Calculated properties

## monoclinic hafnia (P2$_1$/c), V$_\text{Hf}$, charge -1, spin 1/2, about C1 symmetry, nucleus: Hf with 7 O at 1.91 to 2.73 Å, 2.73 Å from the atom with the most spin
HSE results
remark: the state is in doubt; the isotropic part lacks core polarization
isotropic hyperfine coupling constant of ¹⁷⁷Hf: -4.08 MHz
¹⁷⁷Hf anisotropic hyperfine parameter b (A∥ = a + 2b): -0.19 MHz